DFT results

## Cs2CuNbTe4 in Fddd
DFT (r2SCAN) results
total magnetic moment per atom: 0.0 μB per atom

## ScW2Mo in P3m1
DFT (r2SCAN) results
total magnetic moment per atom: 0.0 μB per atom

## Bi2TeO6 in P212121
hybrid DFT (HSE06) results
total magnetic moment per atom: 0.0 μB per atom

## ZnTi(BO3)2 in R-3
DFT (r2SCAN) results
total magnetic moment per atom: 0.0 μB per atom